Computed values

1. Ti4CuGaN2 (space group P-6m2), Mn substituting for Cu, 1 in 4: DFT-HSE06 N(E) within ~0.4 eV of E_F 0.346 states/eV per atom, spin polarisation near the Fermi level -0.40 %, total spin moment per cell 3.693 μB, highest spin moment of any atom 4.356 μB
2. HfZr5FeAs2 (space group Amm2): DFT-r2SCAN N(E) within ~0.4 eV of E_F 0.812 states/eV per atom, Zr6FeAs2–Hf6FeAs2 mixing energy (P-62m endmembers as reference) 13.30 meV/atom
3. MgFe2 (space group P63/mmc), neutral Mg vacancy, 36-atom cell: DFT-r2SCAN N(E) within ~0.4 eV of E_F 0.728 states/eV per atom, spin polarisation near the Fermi level -53.44 %, total spin moment per cell 60.08 μB, highest spin moment of any atom 2.792 μB
4. MnFeIrAl (space group R3m), Pt substituting for Fe, 1 in 8: mBEEF N(E) within ~0.4 eV of E_F 0.641 states/eV per atom, spin polarisation near the Fermi level 11.34 %, total spin moment per cell 6.151 μB, highest spin moment of any atom 3.521 μB
5. Au5Cu7 (space group C2/m), neutral O interstitial defect (O_{i}), 36-atom cell: DFT-HSE06 N(E) within ~0.4 eV of E_F 0.207 states/eV per atom
6. Sc3TiN4 (space group Cmmm), neutral N vacancy defect (Vac_{N}) (next to 4 Sc and 2 Ti), 32-atom cell: DFT-HSE06 N(E) within ~0.4 eV of E_F 0.186 states/eV per atom
7. Zr2AlFe7Au2 (space group P21), middle pair: DFT-r2SCAN N(E) within ~0.4 eV of E_F 0.678 states/eV per atom, spin polarisation near the Fermi level -33.22 %, total spin moment per cell 31.85 μB, highest spin moment of any atom 2.720 μB, defect–defect interaction energy (negative if attractive) -0.173 eV
8. TaZn3 (space group P4/mmm), substitutional W impurity at the Ta site (W_{Ta}), 1 in 8: rev-vdW-DF2 N(E) within ~0.4 eV of E_F 0.292 states/eV per atom
9. La5InTe4 (space group I4/m), neutral In self-interstitial (In_{i}), 30-atom cell: DFT-HSE06 N(E) within ~0.4 eV of E_F 0.412 states/eV per atom
10. RhCo8 (space group I4/mmm): HISS (remark: doubtful: the cells may be in different spin or electronic states, so their differences needn't come from the stated change) N(E) within ~0.4 eV of E_F 0.255 states/eV per atom, spin polarisation near the Fermi level -12.95 %, highest spin moment of any atom 2.125 μB
11. AgS2 (space group Fmmm), substitutional Cu impurity at the Ag site (Cu_{Ag}), 1 in 10: DFT-r2SCAN N(E) within ~0.4 eV of E_F 0.147 states/eV per atom
12. Ru2Ni3PtAl6 (space group P4/mmm), substitutional Ag impurity at the Ru site (Ag_{Ru}), 1 in 8: vdW-DF2 N(E) within ~0.4 eV of E_F 0.380 states/eV per atom
13. La2Au4AgGa3 (space group C222), substitutional Sn impurity at the Ga site (Sn_{Ga}) (4-fold site), 1 in 9: vdW-DF2 N(E) within ~0.4 eV of E_F 0.595 states/eV per atom
14. V7Rh (space group Im-3m): TASK N(E) within ~0.4 eV of E_F 1.140 states/eV per atom
15. HfTa3V4C8 (space group Pm), substitutional Mo impurity at the vanadium site (Mo_{V}) (site 2 of 4), 1 in 8: r2SCAN+SOC N(E) within ~0.4 eV of E_F 0.408 states/eV per atom
16. Ti4TaV3C4 (space group R3m), Mg substituting for Ti (site 2 of 2), 1 in 8: AM05 N(E) within ~0.4 eV of E_F 0.756 states/eV per atom